Computed values

Calculations on the neutral nitrogen vacancy (next to 3 Al and 1 Ga) in GaAl2N2As (space group P1) (supercell size: 24 atoms) with r2SCAN yield a density of states within about 0.4 eV of the Fermi level of 0.125 states/eV per atom.